Computed values

At the WC level, Ge₃SeTe₂ [P3m1, trigonal] shows a hole eff. mass (directional harmonic avg.) of 0.309 m_e.